Task: estimate the DFT-PBEsol result for a boron substitutional in a sheet of carbon (C) (doped with 12.5% boron) (remark: doubtful).
Answer: calculated largest gap near E_F 0.590 eV